First-principles data

Crystal; Space group; System; Functional; Calculated energy band gap [eV]
LaSi2TaO8; I-4m2, tetragonal; -; DFT-PBE; 3.08
SnVS4; Cmmm, orthorhombic; on the lattice of NbSnS4; DFT-PBEsol; 0.00
tetragonal PbTiO3; P4mm; +2% biaxial strain in the (110) plane; PBE0; 4.02
CoPdAgIn; F-43m; at 4 GPa; SCAN; 0.00